Simulation summary

ordered AlP0.5Sb0.5(11-20) (R3m, No. 160), 16.6 Å thick film; PBE; surface formation energy 0.50 J m⁻²
PbSnSe2 (P4/nmm), (100) surface, 6.5 Å film; PBE0@PBE; computed minimum direct band gap 2.041 eV
SnPt2Se6 (P-3m1, No. 164), In_Pt, In doping level: 25%; r2SCAN+D3(BJ); density of states within about 0.4 eV of the Fermi energy 0.251 states/eV per atom
ordered Al0.5In1.5PO5 (P1, No. 1); HSE06@PBE; computed VBM–CBM gap 3.51 eV
ordered Ge0.5Si0.5S2 (I-4, No. 82), Cl_S, 1/20 substitution; PBEsol; computed max. energy gap near E_F 1.005 eV; computed E_LUMO − E_HOMO 0.291 eV
ordered Hf0.5Zr0.5S2 (P2/m, No. 10), Bi_Hf, 1/4 substitution; r2SCAN+rVV10 (remark: doubtful: it includes the strain energy of another functional's geometry); substitution energy E_sub 5.56 eV
alpha-SnS (Pnma), Br substituting for S, under +2.4% of biaxial strain in the (100) plane, 1 in 16; PET-OMat-S (machine-learned potential) (remark: doubtful: it includes the strain energy of another functional's geometry); substitution energy E_sub -0.10 eV
ordered GaAl0.5In0.5O3 (R3, No. 146), Si_Ga (site 2 of 2), 1/8 substitution; PBEsol; substitution energy E_sub -0.12 eV
ordered TiSi0.5Sn0.5 (Pmn21, No. 31); PBE (remark: doubtful); density of states within about 0.2 eV of the Fermi energy 0.402 states/eV per atom
AuAg6(11-20) (R-3, No. 148), 3.8 Å thick film; PET-OMat-S (machine-learned potential); surface formation energy 0.83 J m⁻²
ordered MgGeCSe0.5S0.5 (Fmm2, No. 42); rSCAN; heat of formation -0.09 eV per atom
thortveitite-type Mg2As2O7 (C2/m), (110) surface, 10.3 Å film; PBE; ionization potential 7.64 eV
2H-AlP(10-10), 10.0 Å thick film; r2SCAN+D3(BJ); ionization potential 5.93 eV
RuCuAl4 (I422, No. 97); PBEsol; heat of formation -0.31 eV per atom
ordered TaW0.5Mo0.5S4 (Pmm2, No. 25), v_S^{0} (site 2 of 4), 24-atom supercell, elemental reference states; PBE+D3(BJ); formation energy E_f 3.13 eV
Mn2NiAuSb2(11-20) (R3m, No. 160), 4.3 Å thick film; PBEsol; work function 4.45 eV
InBi, (100)-oriented slab, t ≈ 12 Å, outermost Bi atoms replaced with Sb; PBE; work function 4.16 eV
MnBi2Te4 (R-3m), Pb substituting for Mn, 1 in 4; vdW-DF; net spin magnetic moment per cell 15 μ_B; largest atomic spin magnetic moment 4.311 μ_B
FeMnSSe(11-20) (R3m, No. 160), 3.5 Å thick film; HSE06; largest atomic spin magnetic moment 4.063 μ_B
Mn2IrPt (C2/m), (001) surface, 4.3 Å film; revPBE (remark: not the ground state); magnetization M 1.95 μ_B/atom
cubic SrF2(111) (Fm-3m, No. 225), 10.1 Å thick film; PBE; surface formation energy 0.34 J m⁻² [experimental value: surface energy = 0.356 J/m² (single crystal, (111) face, cleavage)]
ZrTa4C5 (R-3m, No. 166); PBE; density of states within about 0.4 eV of the Fermi energy 0.277 states/eV per atom
YAlGa2N4 (R-3m, No. 166); PBEsol; cell volume per atom 10.4 Å³ per atom
ordered BiBr2.5Cl0.5, two-dimensional crystal; PBEsol (remark: doubtful); ionization potential 7.25 eV
MgH2O2, two-dimensional crystal; PBE; EA 0.35 eV
h-TiAl2(010), 6.1 Å thick film; PBE; surface formation energy 1.57 J m⁻²
Pb5SnSe6 (P2/m), Al substituting for Pb (site 3 of 3), 1 in 10; LDA; substitution energy E_sub 0.21 eV
WSSe, Se_S^{0} in a sheet, in-plane strain ε_xx = ε_yy = -1%, 36 atoms per cell; PBE; computed max. energy gap near E_F 1.712 eV; computed E_LUMO − E_HOMO 1.712 eV
L10 PdPt, O_i^{0}, cell size N_atoms = 32; PBE (remark: doubtful); density of states within about 0.4 eV of the Fermi energy 1.400 states/eV per atom
GeSi9 (R3m), P substituting for Si (site 4 of 9), 1 in 36; PBEsol; substitution energy E_sub 0.12 eV
ordered Ge1.5Sn0.5SiN4 (R-3m, No. 166); PET-OMAD-S (machine-learned potential); C44 161.9 GPa; highest zone-center phonon frequency of the computed cell 835.8 cm⁻¹; energy relative to the composition-weighted average of Ge3Si3N8 and Ge3Sn3N8 in their R-3m forms 84.51 meV per atom; ν_H 0.207; theoretical Vickers hardness (H_v, empirical model) 26.39 GPa; v_L (polycrystal) 8.847 km/s
ThSiS (I4/mmm, No. 139), v_Th^{0}, cell size N_atoms = 30; r2SCAN+SOC; density of states within about 0.4 eV of the Fermi energy 0.264 states/eV per atom